Task: estimate the r2SCAN result for the (110) Zn₂AuTi surface (Fm3̄m) (slab thickness = 8.7 Å).
Answer: calculated band gap E_g 0.00 eV

Task: estimate the r2SCAN result for neutral antisite tungsten on the molybdenum sublattice (W_Mo) (site 1 of 2) in Mo₂WTaN₄ (C2) (calculated in a cell of 24 atoms).
Answer: density of states within about 0.4 eV of the Fermi energy 0.497 states/eV per atom

Task: estimate the HSE06 result for the (112̄0) ruthenium trioxide surface (P6₃22) (slab thickness = 4.7 Å) (remark: doubtful).
Answer: calculated minimum vertical band gap 0.344 eV

Q: What does PBEsol give for the (110) Al₂SiS surface (I4̄2d) (slab thickness = 3.9 Å)?
A: The calculated minimum vertical band gap is 1.518 eV.